Formula & Symmetry & System & Functional & Lowest zone-center optical phonon frequency (negative if imaginary) [cm^-1] \\
\hline
trigonal CdHgSe$_2$ & P3m1 & -3% equibiaxial strain in (11$\bar{2}$0) & DFT (PBEsol) & 21.66 \\